DFT results

At the MACE-MPA-0 (machine-learned potential) level, Mo4AlRuN2 (P-6m2) (under uniaxial strain of -0.5% in the [11-20] direction) shows a strain energy per atom of 0.245 meV/atom and a uniaxial tensile stress (negative in compression) of -1.246 GPa.
According to PET-OMat-S (machine-learned potential), La2Ni3ZnSb4 (P-4m2) (uniaxial [110] strain of +1%, laterally clamped) has a strain energy per atom of 0.798 meV/atom and a uniaxial tensile stress (negative in compression) of 1.185 GPa.
At the EAM (force field) level, Co5Cu3 (R-3m) (+2.25% equibiaxial strain in (0001)) shows a strain energy per atom of 10.33 meV/atom and a mean in-plane normal stress in the tension-positive convention of 5.924 GPa.
According to r2SCAN meta-GGA, Zn7HgSe7Te (P3m1) (+2% uniaxial strain along [0001], other dimensions held) has a strain energy per atom of 3.248 meV/atom and a uniaxial tensile stress (negative in compression) of 2.254 GPa.